Computed values

Formula & Symmetry & System & Theory & Remark & Result \\
\hline
hexagonal Ni$_{3}$Sn & - & r2SCAN-relaxed structure & HSE06 + Boltzmann transport with a constant mean free path & the same calculation in r2SCAN missed its lab check; the mean Hall coefficient's sign depends on the scattering that is assumed; so anisotropic that a polycrystal's value can lie far from the mean & ordinary weak-field Hall coefficient at 295 K (negative if electron-like) (field along a) -2.65 ×10⁻¹⁰ m³/C; ordinary weak-field Hall coefficient at 295 K (negative if electron-like) (field along c) 0.281 ×10⁻¹⁰ m³/C; ordinary weak-field Hall coefficient at 295 K (negative if electron-like) (averaged over directions) -1.67 ×10⁻¹⁰ m³/C \\
D024 HfPd$_{3}$ & P6$_{3}$/mmc, No. 194 & r2SCAN-relaxed structure & r2SCAN + Boltzmann transport with a constant relaxation time & this method missed its lab check on Hall coefficients for a constant mean free path; a component's sign depends on the scattering that is assumed & ordinary weak-field Hall coefficient at 295 K (negative if electron-like) (field along a) 8.36 ×10⁻¹⁰ m³/C; ordinary weak-field Hall coefficient at 295 K (negative if electron-like) (field along c) 29.1 ×10⁻¹⁰ m³/C; ordinary weak-field Hall coefficient at 295 K (negative if electron-like) (averaged over directions) 15.3 ×10⁻¹⁰ m³/C \\
BaCuN & C2/c & r2SCAN structure, axes b < c < a & r2SCAN + Boltzmann transport with a constant mean free path & this method missed its lab check; its Fermi surface is small, so slight doping could change this greatly; it has a gap, or nearly one, in some functional, so may be no metal; the bands' parts of the mean Hall coefficient nearly cancel, so unequal scattering could change even its sign; so anisotropic that a polycrystal's value can lie far from the mean & ordinary weak-field Hall coefficient at 295 K (negative if electron-like) (averaged over directions) -426 ×10⁻¹⁰ m³/C \\
ScAg$_{2}$ & I4/mmm, No. 139 & r2SCAN-relaxed structure & HSE06 + Boltzmann transport with a constant relaxation time & the same calculation in r2SCAN missed its lab check on Hall coefficients for a constant mean free path; the mean Hall coefficient's sign depends on the scattering that is assumed & ordinary weak-field Hall coefficient at 295 K (negative if electron-like) (field along a) -3.75 ×10⁻¹⁰ m³/C; ordinary weak-field Hall coefficient at 295 K (negative if electron-like) (field along c) 1.24 ×10⁻¹⁰ m³/C; ordinary weak-field Hall coefficient at 295 K (negative if electron-like) (averaged over directions) -2.09 ×10⁻¹⁰ m³/C \\
Na$_{3}$B$_{20}$ & Cmmm, No. 65 & r2SCAN-optimized geometry with lattice parameters c < a < b & HSE06 + Boltzmann transport with a constant relaxation time & the same calculation in r2SCAN missed its lab check on Hall coefficients for a constant mean free path; a component's sign depends on the scattering that is assumed; so anisotropic that a polycrystal's value can lie far from the mean & ordinary weak-field Hall coefficient at 295 K (negative if electron-like) (field along a) 23.5 ×10⁻¹⁰ m³/C; ordinary weak-field Hall coefficient at 295 K (negative if electron-like) (field along b) 5.10 ×10⁻¹⁰ m³/C; ordinary weak-field Hall coefficient at 295 K (negative if electron-like) (field along c) 12.0 ×10⁻¹⁰ m³/C; ordinary weak-field Hall coefficient at 295 K (negative if electron-like) (averaged over directions) 13.6 ×10⁻¹⁰ m³/C \\
CrGa4 & Im-3m & r2SCAN structure & HSE06 + Boltzmann transport with a constant mean free path & the same calculation in r2SCAN missed its lab check; its Fermi surface is small, so slight doping could change this greatly; the mean Hall coefficient's sign depends on the scattering that is assumed; may not be converged & ordinary weak-field Hall coefficient at 295 K (negative if electron-like) 104 ×10⁻¹⁰ m³/C \\
LaRhIn$_{5}$ & P4/mmm, No. 123 & r2SCAN-relaxed structure & r2SCAN with spin–orbit coupling + Boltzmann transport with a constant relaxation time & the same calculation in r2SCAN missed its lab check on Hall coefficients for a constant mean free path & ordinary weak-field Hall coefficient at 295 K (negative if electron-like) (field along a) 1.93 ×10⁻¹⁰ m³/C; ordinary weak-field Hall coefficient at 295 K (negative if electron-like) (field along c) -3.88 ×10⁻¹⁰ m³/C; ordinary weak-field Hall coefficient at 295 K (negative if electron-like) (averaged over directions) -0.007 ×10⁻¹⁰ m³/C \\
LiPtGa$_{2}$ & Fm$\bar{3}$m, No. 225 & r2SCAN-relaxed structure & r2SCAN + Boltzmann transport with a constant relaxation time & this method missed its lab check on Hall coefficients for a constant mean free path & ordinary weak-field Hall coefficient at 295 K (negative if electron-like) 1.40 ×10⁻¹⁰ m³/C \\
YZnAl & P6$_{3}$/mmc, No. 194 & r2SCAN-relaxed structure & LAK + Boltzmann transport with a constant mean free path & the same calculation in r2SCAN missed its lab check & ordinary weak-field Hall coefficient at 295 K (negative if electron-like) (field along a) 2.24 ×10⁻¹⁰ m³/C; ordinary weak-field Hall coefficient at 295 K (negative if electron-like) (field along c) 0.962 ×10⁻¹⁰ m³/C; ordinary weak-field Hall coefficient at 295 K (negative if electron-like) (averaged over directions) 1.81 ×10⁻¹⁰ m³/C \\
beta-Mn-type Mo$_{3}$Re$_{2}$C & - & r2SCAN-relaxed structure & PBEsol + Boltzmann transport with a constant mean free path & the same calculation in r2SCAN missed its lab check & ordinary weak-field Hall coefficient at 295 K (negative if electron-like) -1.69 ×10⁻¹⁰ m³/C \\
Ta$_{3}$Ru$_{5}$B$_{2}$ & P4/mbm, No. 127 & r2SCAN-relaxed structure & PBEsol + Boltzmann transport with a constant mean free path & the same calculation in r2SCAN missed its lab check; so anisotropic that a polycrystal's value can lie far from the mean & ordinary weak-field Hall coefficient at 295 K (negative if electron-like) (field along a) -5.55 ×10⁻¹⁰ m³/C; ordinary weak-field Hall coefficient at 295 K (negative if electron-like) (field along c) 110 ×10⁻¹⁰ m³/C; ordinary weak-field Hall coefficient at 295 K (negative if electron-like) (averaged over directions) 32.9 ×10⁻¹⁰ m³/C \\
Heusler Cu2TiIn & Fm-3m & r2SCAN structure & r2SCAN with spin–orbit coupling + Boltzmann transport with a constant mean free path & the same calculation in r2SCAN missed its lab check & ordinary weak-field Hall coefficient at 295 K (negative if electron-like) -2.25 ×10⁻¹⁰ m³/C \\
La2Ni2Zn & Immm & r2SCAN structure, axes a < b < c & r2SCAN with spin–orbit coupling + Boltzmann transport with a constant mean free path & the same calculation in r2SCAN missed its lab check; a component's sign depends on the scattering that is assumed & ordinary weak-field Hall coefficient at 295 K (negative if electron-like) (field along a) -3.49 ×10⁻¹⁰ m³/C; ordinary weak-field Hall coefficient at 295 K (negative if electron-like) (field along b) 3.64 ×10⁻¹⁰ m³/C; ordinary weak-field Hall coefficient at 295 K (negative if electron-like) (field along c) 1.31 ×10⁻¹⁰ m³/C; ordinary weak-field Hall coefficient at 295 K (negative if electron-like) (averaged over directions) 0.488 ×10⁻¹⁰ m³/C \\
Ta$_{2}$CrB$_{2}$ & P4/mbm, No. 127 & r2SCAN-relaxed structure & PBEsol + Boltzmann transport with a constant mean free path & the same calculation in r2SCAN missed its lab check; a component's sign depends on the scattering that is assumed & ordinary weak-field Hall coefficient at 295 K (negative if electron-like) (field along a) 2.10 ×10⁻¹⁰ m³/C; ordinary weak-field Hall coefficient at 295 K (negative if electron-like) (field along c) -9.38 ×10⁻¹⁰ m³/C; ordinary weak-field Hall coefficient at 295 K (negative if electron-like) (averaged over directions) -1.72 ×10⁻¹⁰ m³/C \\
LaRu$_{2}$P$_{2}$ & I4/mmm, No. 139 & r2SCAN-relaxed structure & r2SCAN + Boltzmann transport with a constant mean free path & this method missed its lab check; the bands' parts of the mean Hall coefficient nearly cancel, so unequal scattering could change even its sign & ordinary weak-field Hall coefficient at 295 K (negative if electron-like) (field along a) 1.25 ×10⁻¹⁰ m³/C; ordinary weak-field Hall coefficient at 295 K (negative if electron-like) (field along c) -3.41 ×10⁻¹⁰ m³/C; ordinary weak-field Hall coefficient at 295 K (negative if electron-like) (averaged over directions) -0.304 ×10⁻¹⁰ m³/C \\
LaIr$_{4}$B$_{4}$ & P4$_{2}$/n, No. 86 & r2SCAN-relaxed structure & r2SCAN with spin–orbit coupling + Boltzmann transport with a constant relaxation time & the same calculation in r2SCAN missed its lab check on Hall coefficients for a constant mean free path; so anisotropic that a polycrystal's value can lie far from the mean & ordinary weak-field Hall coefficient at 295 K (negative if electron-like) (field along a) 5.38 ×10⁻¹⁰ m³/C; ordinary weak-field Hall coefficient at 295 K (negative if electron-like) (field along c) -16.5 ×10⁻¹⁰ m³/C; ordinary weak-field Hall coefficient at 295 K (negative if electron-like) (averaged over directions) -1.93 ×10⁻¹⁰ m³/C \\
Li$_{2}$Ca & Fd$\bar{3}$m, No. 227 & r2SCAN-relaxed structure & PBEsol + Boltzmann transport with a constant mean free path & the same calculation in r2SCAN missed its lab check & ordinary weak-field Hall coefficient at 295 K (negative if electron-like) -1.43 ×10⁻¹⁰ m³/C \\
SrPb$_{3}$ & Pm$\bar{3}$m, No. 221 & r2SCAN-relaxed structure & LAK + Boltzmann transport with a constant mean free path & the same calculation in r2SCAN missed its lab check; the lattice has imaginary phonons at 295 K in one or more functionals & ordinary weak-field Hall coefficient at 295 K (negative if electron-like) -31.4 ×10⁻¹⁰ m³/C \\
BaMg$_{2}$ & P6$_{3}$/mmc, No. 194 & r2SCAN-relaxed structure & HSE06 + Boltzmann transport with a constant mean free path & the same calculation in r2SCAN missed its lab check; so anisotropic that a polycrystal's value can lie far from the mean & ordinary weak-field Hall coefficient at 295 K (negative if electron-like) (field along a) 6.21 ×10⁻¹⁰ m³/C; ordinary weak-field Hall coefficient at 295 K (negative if electron-like) (field along c) 8.12 ×10⁻¹⁰ m³/C; ordinary weak-field Hall coefficient at 295 K (negative if electron-like) (averaged over directions) 6.85 ×10⁻¹⁰ m³/C \\
δ′-Al$_{3}$Li & - & r2SCAN-relaxed structure & LAK + Boltzmann transport with a constant mean free path & the same calculation in r2SCAN missed its lab check; the mean Hall coefficient's sign depends on the scattering that is assumed & ordinary weak-field Hall coefficient at 295 K (negative if electron-like) -0.113 ×10⁻¹⁰ m³/C \\
NbRh & Pmma, No. 51 & relaxed using the r2SCAN functional, b the shortest axis and a the longest & LAK + Boltzmann transport with a constant relaxation time & the same calculation in r2SCAN missed its lab check on Hall coefficients for a constant mean free path & ordinary weak-field Hall coefficient at 295 K (negative if electron-like) (field along a) 0.929 ×10⁻¹⁰ m³/C; ordinary weak-field Hall coefficient at 295 K (negative if electron-like) (field along b) 2.02 ×10⁻¹⁰ m³/C; ordinary weak-field Hall coefficient at 295 K (negative if electron-like) (field along c) 1.52 ×10⁻¹⁰ m³/C; ordinary weak-field Hall coefficient at 295 K (negative if electron-like) (averaged over directions) 1.49 ×10⁻¹⁰ m³/C \\
MgCo$_{6}$Ge$_{6}$ & P6/mmm, No. 191 & r2SCAN-relaxed structure & r2SCAN + Boltzmann transport with a constant relaxation time & this method missed its lab check on Hall coefficients for a constant mean free path; so anisotropic that a polycrystal's value can lie far from the mean & ordinary weak-field Hall coefficient at 295 K (negative if electron-like) (field along a) 1.71 ×10⁻¹⁰ m³/C; ordinary weak-field Hall coefficient at 295 K (negative if electron-like) (field along c) -11.2 ×10⁻¹⁰ m³/C; ordinary weak-field Hall coefficient at 295 K (negative if electron-like) (averaged over directions) -2.58 ×10⁻¹⁰ m³/C \\
Mo3Ni2N & P4132 & r2SCAN structure & r2SCAN + Boltzmann transport with a constant mean free path & this method missed its lab check; may not be converged; the bands' parts of the mean Hall coefficient nearly cancel, so unequal scattering could change even its sign & ordinary weak-field Hall coefficient at 295 K (negative if electron-like) 1.16 ×10⁻¹⁰ m³/C \\
Li$_{7}$Ge$_{2}$ & Cmmm, No. 65 & r2SCAN-optimized geometry with lattice parameters c < a < b & LAK + Boltzmann transport with a constant relaxation time & the same calculation in r2SCAN missed its lab check on Hall coefficients for a constant mean free path; so anisotropic that a polycrystal's value can lie far from the mean & ordinary weak-field Hall coefficient at 295 K (negative if electron-like) (field along a) -7.51 ×10⁻¹⁰ m³/C; ordinary weak-field Hall coefficient at 295 K (negative if electron-like) (field along b) 0.936 ×10⁻¹⁰ m³/C; ordinary weak-field Hall coefficient at 295 K (negative if electron-like) (field along c) 1.31 ×10⁻¹⁰ m³/C; ordinary weak-field Hall coefficient at 295 K (negative if electron-like) (averaged over directions) -1.75 ×10⁻¹⁰ m³/C \\
NaTl-type LiAl & - & - & r2SCAN + Boltzmann transport with electron-phonon scattering & this method missed its lab check on Hall coefficients for a constant mean free path & ordinary weak-field Hall coefficient at 295 K (negative if electron-like) 32.1 ×10⁻¹⁰ m³/C; phonon-limited Hall mobility at 295 K 83 cm²/(V s) \\
LuAuGe & P6$_{3}$mc, No. 186 & r2SCAN-relaxed structure & PBEsol + Boltzmann transport with a constant mean free path & the same calculation in r2SCAN missed its lab check; the mean Hall coefficient's sign depends on the scattering that is assumed & ordinary weak-field Hall coefficient at 295 K (negative if electron-like) (field along a) -65.4 ×10⁻¹⁰ m³/C; ordinary weak-field Hall coefficient at 295 K (negative if electron-like) (field along c) -15.3 ×10⁻¹⁰ m³/C; ordinary weak-field Hall coefficient at 295 K (negative if electron-like) (averaged over directions) -48.7 ×10⁻¹⁰ m³/C \\
SrCu$_{2}$Sn$_{2}$ & C2/m, No. 12 & relaxed using the r2SCAN functional, b the shortest axis and a the longest & HSE06 + Boltzmann transport with a constant relaxation time & the same calculation in r2SCAN missed its lab check on Hall coefficients for a constant mean free path & ordinary weak-field Hall coefficient at 295 K (negative if electron-like) (averaged over directions) 1.64 ×10⁻¹⁰ m³/C \\
full-Heusler Ni$_{2}$ZrSn & - & r2SCAN-relaxed structure & r2SCAN + Boltzmann transport with a constant relaxation time & this method missed its lab check on Hall coefficients for a constant mean free path & ordinary weak-field Hall coefficient at 295 K (negative if electron-like) 1.83 ×10⁻¹⁰ m³/C \\
LaNiSn & Pnma, No. 62 & relaxed using the r2SCAN functional, b the shortest axis and a the longest & r2SCAN + Boltzmann transport with a constant relaxation time & this method missed its lab check on Hall coefficients for a constant mean free path & ordinary weak-field Hall coefficient at 295 K (negative if electron-like) (field along a) 6.83 ×10⁻¹⁰ m³/C; ordinary weak-field Hall coefficient at 295 K (negative if electron-like) (field along b) 3.56 ×10⁻¹⁰ m³/C; ordinary weak-field Hall coefficient at 295 K (negative if electron-like) (field along c) 1.72 ×10⁻¹⁰ m³/C; ordinary weak-field Hall coefficient at 295 K (negative if electron-like) (averaged over directions) 4.04 ×10⁻¹⁰ m³/C \\
Bi$_{2}$Ge$_{3}$Te$_{6}$ & R3m, No. 160 & r2SCAN-relaxed structure & r2SCAN with spin–orbit coupling + Boltzmann transport with a constant mean free path & the same calculation in r2SCAN missed its lab check; without dispersion, so weakly bound layers or chains may lie too far apart; its Fermi surface is small, so slight doping could change this greatly; it has a gap, or nearly one, in some functional, so may be no metal; a component's sign depends on the scattering that is assumed & ordinary weak-field Hall coefficient at 295 K (negative if electron-like) (field along a) -510 ×10⁻¹⁰ m³/C; ordinary weak-field Hall coefficient at 295 K (negative if electron-like) (field along c) 508 ×10⁻¹⁰ m³/C; ordinary weak-field Hall coefficient at 295 K (negative if electron-like) (averaged over directions) -171 ×10⁻¹⁰ m³/C \\
LaNi$_{2}$AsN & Cmcm, No. 63 & r2SCAN cell and atomic positions, with b > c > a & PBEsol + Boltzmann transport with a constant mean free path & the same calculation in r2SCAN missed its lab check; a component's sign depends on the scattering that is assumed & ordinary weak-field Hall coefficient at 295 K (negative if electron-like) (field along a) -0.025 ×10⁻¹⁰ m³/C; ordinary weak-field Hall coefficient at 295 K (negative if electron-like) (field along b) -0.995 ×10⁻¹⁰ m³/C; ordinary weak-field Hall coefficient at 295 K (negative if electron-like) (field along c) -1.62 ×10⁻¹⁰ m³/C; ordinary weak-field Hall coefficient at 295 K (negative if electron-like) (averaged over directions) -0.880 ×10⁻¹⁰ m³/C \\
Ag3O & P-31m & r2SCAN structure & PBEsol + Boltzmann transport with a constant mean free path & the same calculation in r2SCAN missed its lab check; it has a gap, or nearly one, in some functional, so may be no metal; a component's sign depends on the scattering that is assumed & ordinary weak-field Hall coefficient at 295 K (negative if electron-like) (field along a) -4.05 ×10⁻¹⁰ m³/C; ordinary weak-field Hall coefficient at 295 K (negative if electron-like) (field along c) 14.8 ×10⁻¹⁰ m³/C; ordinary weak-field Hall coefficient at 295 K (negative if electron-like) (averaged over directions) 2.22 ×10⁻¹⁰ m³/C \\